First-principles data

AlN(0001), with three F for every four top Al atoms, surface Al atom (bonded to 3 N, and to Cl of the adsorbate; 1.7 Å below the adsorbate-free surface's top heavy atom) beside intact adsorbed HCl, coverage 1.00 per nm² by HSE06 ΔSCF on r2SCAN+rVV10 geometries (remark: its lab check passed, but had no case like this; the slab has an unscreened polarization field; the slab's own field lowers the top's lines by roughly 0.55 eV against the substrate's; its calibration, in a metal, may not carry over; at best metastable, as a reacted form is lower; a bond of the surface opens) -> core-level Al 2p3/2 binding energy (from the vacuum level of the adsorbate-free surface, calibrated to one measured line) 80.51 eV
(1-102) face of alpha-phase Al2O3, hydroxylated to 4.1 terminally bound and 4.1 bridge-bonded OH per nm², surface Al atom (bonded to 5 O, and to Cl of the adsorbate; 1.7 Å below the adsorbate-free surface's top heavy atom; one of 2 alike) beside intact adsorbed HfCl4, adsorbate coverage of 0.82 per nm² by HSE06 ΔSCF on r2SCAN+rVV10 geometries (remark: its lab check passed, but had no case like this; its calibration, in a metal, may not carry over; a bond of the surface opens) -> core-level Al 2p3/2 binding energy (from the vacuum level of the adsorbate-free surface, calibrated to one measured line) 78.98 eV